First-principles data

Experimentally, unstrained CuGaO2 (R-3m) has a density of 6.034 g/cm³ (X-ray). We ran PBEsol on copper gallium oxide in #160 (under uniaxial strain of +0.75% in the [11-20] direction) and found that its unit cell dimension a is 3.239 Å, its lattice parameter c is 15.56 Å, its mass density is 5.787 g/cc, its mean NN distance is 1.897 Å, its shortest Ga–neighbor distance in the first coordination shell is 1.845 Å and its longest Ga–neighbour distance in the first coordination sphere is 1.961 Å.